TlAgCdSe$_{2}$ in P2$_{1}$/m
functional: r²SCAN+rVV10
mass per unit volume: 7.32 g/cc
formation energy with respect to competing phases: 31 meV/atom
cohesive energy: 2.89 eV/atom

Ti$_{4}$Co$_{4}$Be$_{2}$Si$_{5}$ in I4/mmm
functional: DFT-r2SCAN
mass per unit volume: 5.32 g/cc
formation energy with respect to competing phases: 17 meV/atom
cohesive energy: 5.22 eV/atom
density of states at the Fermi level: 0.60 per eV per atom